Calculated properties

formula; system; method; remark; quadrupole coupling C_Q of ¹⁷O [MHz]; field-gradient asymmetry η
am-InGaZnO4; "O atom (neighbours Ga at 1.89 Å (which has 4 O), Ga at 1.91 Å (4 O), Zn at 2.08 Å (4 O), Zn at 2.14 Å (4 O); 2.8 Å from the defect) at an O vacancy (charge 0; the missing O was bonded to 2 Ga and 1 Zn; nearest metals Ga at 1.3 Å, Zn at 1.9 Å, Ga at 2.5 Å, Ga at 3.1 Å and Zn at 3.4 Å)"; LAK on r²SCAN geometries; "such values missed their lab check; a learned potential made the glass"; 3.90; 0.45